Compound; Space group; Case; Functional; Work function [eV]
BaCuSnSb; Cmcm; (001) surface, 12.0 Å film; HISS; 3.59